otherwise H-covered Ge(001) with a (2×1) reconstruction, reaction Ga(C2H5)2* → GaH(C2H5)* + C2H4(g) (β-hydride elimination; the group's β H atom goes to the Ga atom that bore the alkyl) at the two atoms of one dimer (Ge-Ga(C2H5)2 and Ge-H), 2.56 nm² cell by r²SCAN+rVV10 => d(H–Ga) at the TS (bond formed) 1.66 Å, TS bond length of the C–H bond that is cleaved 1.70 Å, TS bond length of the shorter of the two Ga–C bonds that are cleaved 2.14 Å, TS bond length of the longer of the two Ga–C bonds that are cleaved 2.29 Å, lower bound on the imaginary frequency of the transition state 732 cm-1
amorphous In-Ga-Zn oxide (In:Ga:Zn = 1:4:1), O atom (bonded to 2 Ga and 1 Zn; 3.09 Å from the defect) at an O vacancy holding one H (charge +1; as H on metal; the missing O was bonded to 1 In, 1 Ga and 1 Zn; nearest metals Ga at 1.9 Å, In at 2.2 Å, Zn at 2.2 Å, Ga at 3.4 Å and Ga at 3.6 Å) by LAK on r²SCAN geometries (remark: such values missed their lab check; a learned potential made the glass) => nuclear quadrupole coupling constant C_Q of ¹⁷O 5.74 MHz
hydroxyl-terminated monoclinic HfO$_{2}$ ($\bar{1}$11) (terminal OH: 2.3 nm⁻², bridging OH: 2.3 nm⁻², H$_{2}$O: 2.3 nm⁻²), Zr atom (in C6H18N3Zr; bonded to 3 N, and to 2 O of the surface) of the adsorbed product of the step O-H* + Zr(NMe2)4 → O-Zr(NMe2)3* + HNMe2, coverage 0.76 per nm² by HSE06 ΔSCF on r²SCAN+rVV10 geometries (remark: its lab check passed, but had no case like this; its calibration, in a metal, may not carry over; the product may have lower forms; less sure for a transition metal in a compound) => E$_{B}$(Zr 3d5/2) (adsorbate-free surface E$_{vac}$ = 0, calibrated to one experimental line) 185.95 eV
SiMe3Cl adsorbed on α-cristobalite SiO2(101) with 4.9 Si-H per nm², coverage 0.61 per nm², intact by RPBE-D3//r²SCAN+rVV10 (remark: not checked against measurements) => ΔE$_{ads}$ (negative means binding) -0.36 eV
H adatom on Ru(10$\bar{1}$5) with 1.2 1,3-cyclohexadiene molecules per nm² preadsorbed, 1.69 nm² cell, chd: 1,3-cyclohexadiene by r²SCAN+rVV10//rev-vdW-DF2 (remark: the same calculation in rev-vdW-DF2 missed its lab check on clean surfaces; the clean surface's cell may differ in width) => shift in adsorption energy vs. the clean surface (positive if weaker) 0.01 eV
hexagonal GaN, scandium–nitrogen defect pair (Sc$_{\mathrm{Ga}}$–N$_{\mathrm{i}}$), charge +2, spin 1/2, about Cs symmetry, nucleus: Ga with 4 N at 1.91 to 2.01 Å, 4.54 Å from the atom with the most spin, mean of 2 alike by r²SCAN on HSE06 geometries (remark: the isotropic part lacks core polarization; in a test radical the isotropic part was over 25% off the all-electron value) => ⁶⁹Ga isotropic hyperfine coupling 8.65 MHz, axial hyperfine coupling constant b of ⁶⁹Ga (with A∥ = a + 2b) 1.29 MHz
amorphous InGaZnO$_{4}$ generated with a cooling rate of 3 K/ps, Ga atom (bonded to 5 O; 3.59 Å from the defect) at interstitial H (charge +1; as a hydroxyl; nearest metals In at 2.6 Å, In at 2.6 Å, In at 2.6 Å, Zn at 2.7 Å and Zn at 3.0 Å) by HSE06 on r²SCAN geometries (remark: such values missed their lab check; a learned potential made the glass) => ⁷¹Ga quadrupole coupling C_Q (eQV_zz/h) -18.2 MHz
bare α-Al2O3(0001), band of the antisymmetric Al-O stretch of O bonded to three Al and Hf (mixed with the Al-O stretch of O bonded to three Al and Hf; Hf-O stretch of O bonded to three Al and Hf; the lower in wavenumber of 2 such; one mode per cell) at the reacting site before the step HfCl3* → HfCl2* + Cl* (earlier: HfCl4 dissociates at its bond to Cl), 1.4 nm² cell by DFT-PBEsol (remark: such values missed their lab check in r2SCAN+rVV10; other bonds also changed, which the equation doesn't show) => vibrational frequency in the harmonic approximation 744 cm-1
elementary step SiH$_{2}$I$_{2}$* → SiH$_{2}$I* + I* on CoSi(100) (Co/Si termination) precovered with 1.9 cyclopentadienyl (Cp) per nm², 1.56 nm² cell by optB88-vdW//rev-vdW-DF2 (remark: the same calculation in rev-vdW-DF2 missed its lab check on clean surfaces' barriers; the barrier may be too high, as the path starts above the reactants' lowest state; the clean surface's cell may differ in width) => change in apparent activation energy relative to the clean surface, both measured from the gas phase 0.46 eV
SnO$_{2}$(110) (rutile, clean surface), surface O atom (bonded to H and 2 Sn; level with the adsorbate-free surface's top heavy atom) beside reacted acetic acid (split into C2H3O2 (on Sn) and H (on O)), coverage 0.78 per nm² by HSE06 ΔSCF on r²SCAN+rVV10 geometries (remark: its lab check passed, but had no case like this; other products may be lower) => E$_{B}$(O 1s) (adsorbate-free surface E$_{vac}$ = 0, calibrated to one experimental line) 538.76 eV, O 1s chemical shift referenced to the substrate's own O 1s line 1.76 eV
3C-SiC [F-43m], C on Si's site next to O on C's site, 3C polytype, charge +1, C3v symmetry, local vibrational mode: the 2nd highest of 2, mostly of atoms other than the defect's C and O, 2-fold degenerate, in a phonon gap by RPBE at r²SCAN's lattice (remark: its lab check passed, but had no case like this) => vibrational frequency in the harmonic approximation 694 cm-1
a-GaZnO (Ga:Zn = 2:1), Ga atom (neighbours O at 1.83, 1.85 and 1.86 Å; H at 1.59 Å; nearest metal Ga at 2.87 Å; 1.59 Å from the defect) at an O vacancy holding two H (charge +2; as one H on metal and a hydroxyl; the missing O was bonded to 2 Ga and 1 Zn; nearest metals Ga at 1.7 Å, Zn at 2.0 Å, Ga at 2.5 Å, Zn at 2.9 Å and Ga at 3.1 Å) by LAK ΔSCF on r²SCAN geometries (remark: not checked against measurements; a learned potential made the glass; includes a lasting rearrangement of the glass; without the cell's charged background, about 0.2 eV higher per unit of positive charge) => Ga 2p core-level binding energy shift relative to the Ga average in the defect-free film -0.06 eV
amorphous In-Ga-Zn oxide (In:Ga:Zn = 2:1:3), O atom (neighbours Zn at 1.93 Å (which has 5 O), Zn at 2.02 Å (4 O), Zn at 2.09 Å (5 O), In at 2.17 Å (6 O)), defect-free, quenched sample 4, 1 eV broadening, energy scale calibrated to ZnO's measured peak by r²SCAN with half a core hole (remark: such values missed their lab check; a learned potential made the glass) => rising-edge energy at 0.25 Mb in the O K-edge absorption spectrum 531.83 eV, intensity-weighted mean energy of the O K-edge absorption (528–548 eV) 538.52 eV, O K-edge absorption peak energy (single peak) 537.8 eV
clean Ge(001)-2×1, reaction Bi (second layer) + Ge (top layer) → Bi (top layer) + Ge (second layer) (direct exchange between the top two layers; the two bonded atoms swap places directly, with no adatom or vacancy to help), 2.56 nm² cell by transition-state theory on HSE06-D3(BJ)//r²SCAN+rVV10 (remark: not checked against measurements; its electronic state is in doubt; may be too high, as neighbouring dimers tilt alike at a saddle) => log10 of the rate constant in s⁻¹ at 300 °C 4.6, log10 of the rate constant in s⁻¹ at 400 °C 5.8, log10 of the rate constant in s⁻¹ at 500 °C 6.8
AlN(10$\bar{1}$0) passivated with a single NH$_{2}$ on every outermost Al and a single H on every outermost N, etch step *Al + *NH + HF(g) + NH3(g) → *Al-F + *NH-H + NH3(g) (HF splitting its H-F bond over Al and NH, with NH3 as the proton's relay), 0.93 nm² cell by r²SCAN+rVV10 (remark: not checked against measurements; other bonds change too) => reaction energy ΔE$_{r}$ (free reactants → free products) -0.79 eV, energy change on forming the adsorbed products from the separated reactants -1.49 eV, energy required to desorb the volatile reaction product 0.70 eV
beta-Ga$_{2}$O$_{3}$, fluorine–lithium defect pair (F$_{\mathrm{O}}$–Li$_{\mathrm{Ga}}$), charge 0, spin 1/2, on the Ga site with 4 O at a mean 1.84 Å and the O site with 3 Ga at a mean 1.91 Å, about C1 symmetry, nucleus: O with 2 Ga at 1.89 to 2.02 Å and 1 Li at 1.95 Å, with the most spin by DFT-HSE06 => principal component of A(¹⁷O) with the smallest absolute value 67.7 MHz, oxygen-17 hyperfine interaction tensor eigenvalue with the middle absolute value 70.5 MHz, ¹⁷O HFC principal value A$_{ii}$ (greatest in magnitude) -314 MHz, core correction A$_{1c}$ to the ¹⁷O Fermi-contact hyperfine coupling 109 MHz
clean monoclinic ZrO$_{2}$($\bar{1}$11) slab, surface O atom (bonded to 2 Zr, and to C of the adsorbate; 0.1 Å above the adsorbate-free surface's top heavy atom) beside intact adsorbed W(CO)6, coverage 0.75 per nm² by HSE06 ΔSCF on r²SCAN+rVV10 geometries (remark: its lab check passed, but had no case like this) => E$_{B}$(O 1s) (adsorbate-free surface E$_{vac}$ = 0, calibrated to one experimental line) 536.46 eV, O 1s chemical shift referenced to the substrate's own O 1s line 1.28 eV
an extra Ni atom in amorphous Nb2O5, mean over cells' lowest sites by DD-PBE0 on r²SCAN geometries (remark: not checked against measurements; a learned potential made the glass) => trap level E$_{t}$ − E$_{v}$ (2+/3+) 1.57 eV
amorphous InGaZnO_x (In/Ga/Zn molar ratio 1/3/6), O atom (neighbours Zn at 1.94 Å (which has 4 O), Zn at 1.96 Å (4 O), Zn at 1.97 Å (4 O), In at 2.36 Å (6 O)), defect-free, quenched sample 8 by r²SCAN ΔSCF (remark: not checked against measurements; a learned potential made the glass) => O 1s core-level binding energy shift relative to the O average in the defect-free film -0.41 eV
Mo(110), with half a layer of O in threefold hollows (2×1), then modified (added Cl: 3.6 per nm²), recoil ejection of Cl from the surface, kick along the outward normal to the Cl atom, which has 3 Cl-Mo bonds to the surface and is outermost, 1.12 nm² cell at 0 K by RPBE on r²SCAN geometries (remark: the same calculation in r2SCAN missed its lab check on differences between elements' cohesive energies) => unrelaxed binding energy of Cl (cost of removal as a neutral atom, all atoms fixed) 3.48 eV
Pt adatom on freestanding monolayer 1T-ZrS$_{2}$ by r²SCAN+rVV10+SOC (remark: at one charge the adatom has sunk in, nearly as a split interstitial; one charge is never the lowest in HSE06 (negative U); such values missed their lab check) => trap level E$_{t}$ − E$_{v}$ (+/2+) -0.02 eV, trap depth E$_{c}$ − E$_{t}$ (+/2+) 1.52 eV, defect level ε(+2/+1) with respect to the vacuum level -6.78 eV
amorphous InGaZnO_x (In/Ga/Zn molar ratio 2/1/2), O atom (bonded to 2 In and 2 Zn; 3.09 Å from the defect) at interstitial H (charge -1; as H on metal; nearest metals In at 1.8 Å, In at 2.2 Å, Ga at 2.7 Å, Zn at 2.8 Å and Ga at 2.9 Å) by DFT-r2SCAN (remark: not checked against measurements; a learned potential made the glass; usually not the lowest form at this charge; without the cell's charged background, about 0.2 eV higher per unit of positive charge; with the core hole its sign may differ) => O 1s XPS binding energy shift (initial-state approximation) referenced to the mean of all O sites in the defect-free film -0.22 eV, ΔE$_{B}$(O 1s, initial state) with respect to the same site in the defect-free cell -0.12 eV
Nb substituting for W next to F substituting for Se in free-standing single-layer 2H-WSe$_{2}$ by r²SCAN+rVV10 (remark: not checked against measurements) => formation energy when neutral (from bcc Nb, F2 gas, bcc W and solid Se) -3.11 eV
Mo$_{2}$C [Pbcn], ζ-Fe2N-type structure, axes a < c < b, in tension along [001], other stresses relaxed by DFT-r2SCAN (remark: this method missed its lab check; in r2SCAN an instability sets in before the peak) => ideal strength in tension (first peak of the true stress vs. strain curve) 36.9 GPa, ideal strength normalized by Young's modulus 0.095